- η-MgZn2: r2SCAN meta-GGA bulk resistivity at room temperature 12.0 μΩ·cm; vs measured: resistivity 15.9 μΩ cm
- Nd3Pt2 (space group R-3): r2SCAN meta-GGA bulk resistivity at room temperature 210.0 μΩ·cm
- Ti4CN3 (space group Pm-3m): r2SCAN meta-GGA bulk resistivity at room temperature 17.0 μΩ·cm
- LaYZn2Ge2 (space group P63/mmc): r2SCAN meta-GGA bulk resistivity at room temperature 36.0 μΩ·cm
- Ba2Bi3 (space group Immm): PBEsol + SOC bulk resistivity at room temperature 82.0 μΩ·cm
- CuAgAu2 (space group P4/mmm): r2SCAN meta-GGA bulk resistivity at room temperature 2.9 μΩ·cm
- Y4PdAl (space group F-43m): r2SCAN meta-GGA bulk resistivity at room temperature 240.0 μΩ·cm
- TbRhSn (space group P-62m): r2SCAN meta-GGA bulk resistivity at room temperature 68.0 μΩ·cm